Within r2SCAN+rVV10, InSbS3 in C2/m (-1% biaxial strain in the (100) plane) is found to have a computed bandgap of 1.29 eV.
Within GLLB-SC, Cu2BeBrCl3 in Cm ((010) biaxial strain, ε = -0.8%) is found to have a computed bandgap of 4.52 eV.
Within HSE06+D3(BJ), Ga2AlTe3 in C2/m (+2.4% uniaxial strain along [010]) is found to have a computed bandgap of 1.69 eV.
PbZnBa2 in Fm-3m was studied in HSE06, where its computed bandgap equals 0.00 eV.
HfAu2BaSe3S in P1 (using the BaAg2HfSe3S cell parameters) was studied in HSE06, where its computed bandgap equals 1.24 eV.
Mo2SnS5Se in Cm ((001) biaxial strain, ε = -1%) was studied in rVV10, where its computed bandgap equals 0.00 eV.
Within r2SCAN+SOC, TaHfN in Pmn21 is found to have a computed bandgap of 0.00 eV.
GaInBP3 in P63mc was studied in HSE06, where its computed bandgap equals 0.70 eV.
In3GaTe2SeS in Cm (+4.5% shear strain between [001] and [010]) was studied in DD-RSH-CAM, where its computed bandgap equals 1.48 eV.
Within TM, ZnAlB4 in P6/mmm is found to have a computed bandgap of 0.00 eV.
Within HISS+SOC, dolomite-type BaB2SnO6 ((0001) biaxial strain, ε = -1.5%) is found to have a computed bandgap of 6.75 eV.
Within HSE06, ZnAlCu2Mg8 in P422 (uniaxial strain ε = -0.5% along [001]) is found to have a computed bandgap of 0.00 eV.
SnS2 in P42/nmc was studied in rev-vdW-DF2, where its computed bandgap equals 0.70 eV. As measured, SnS2 (P-3m1) has a band gap of 2.22 eV (single crystal, n-type, grown by chlorine vapor transport).
AuAgBa2 in P3m1 was studied in HSE06, where its computed bandgap equals 0.00 eV.
Within HSE06, Ba3Cd3SbAs2H3 in R3 (on the lattice of Ba3Mg3SbAs2H3) is found to have a computed bandgap of 1.81 eV.
GaAlSrTe4 in I222 was studied in r2SCAN, where its computed bandgap equals 1.22 eV.